Simulation summary

According to r2SCAN+D3(BJ), a 2D sheet of Ga₄SeS₃ (uniaxially strained in-plane by +1.6%, normal to a shortest lattice vector) (remark: doubtful) has an electron affinity of 3.73 eV.
At the GGA-PBEsol level, L10 NiPt (space group P4/mmm) shows a longitudinal speed of sound in a polycrystal of 4.851 km/s, a transverse speed of sound in a polycrystal of 2.509 km/s and an elastic Debye temperature of 357.2 K.